{"formula": "4H-SiC", "sg": "P63mc, No. 186", "case": "complex of the H interstitial and a vanadium-on-Si substitution, 4H polytype, charge 0, spin 1, on the quasi-cubic site of Si, about Cs symmetry, nucleus: H with 1 C at 1.11 Å and 1 V at 1.74 Å, part of the defect, 1.74 Å from the atom with the most spin", "xc": "DFT-HSE06", "¹H principal hyperfine coupling constant (smallest in magnitude) [MHz]": -19.9, "intermediate-magnitude principal value of the ¹H hyperfine tensor [MHz]": -22.3, "strongest principal component of the ¹H hyperfine interaction [MHz]": 23.8}
{"formula": "baddeleyite-type HfO2", "case": "(Si_Hf + In_Hf) complex, charge -1, atom: Si with 4 O at 1.63 to 1.71 Å, part of the defect", "xc": "r2SCAN ΔSCF", "remark": "such values missed their lab check; the frozen core may make Si's shifts 10 to 20% too large", "Si 2p BE shift referenced to the silicon-on-hafnium defect with charge 0 [eV]": -0.31, "initial-state contribution to the Si 2p core-level shift relative to substitutional Si on the Hf site in charge state 0 [eV]": -0.33, "final-state contribution to the Si 2p core-level shift relative to Si on the Hf site in charge state 0 [eV]": 0.02}
{"formula": "Mo", "sg": "Im-3m, No. 229", "case": "pair of substitutional manganese (replacing molybdenum) and interstitial oxygen atoms, separated by 3.90 Å, 1 host atom adjacent to both, 6 Mo around O, 108-site supercell", "xc": "DFT-r2SCAN", "remark": "not checked against measurements; the functionals find different magnetic states; this functional magnetizes the host in some of these cells, perhaps spuriously", "binding energy E_b (positive values indicate an attractive interaction) [eV]": -0.012}
{"formula": "Br-segregated Mo(001)/TiN(001) coincidence interface", "case": "substituting at the Mo site of greatest compression, areal density one solute per 0.79 nm², 8:9 cell matching, rotation angle 45°, TiN in-plane strains of -0.7% and -0.7%", "xc": "DFT-r2SCAN", "remark": "not checked against measurements; an idealized interface, with no sites tried inside the TiN", "dopant or impurity segregation energy, bulk Mo substitutional site as zero (negative if trapped) [eV]": -1.62}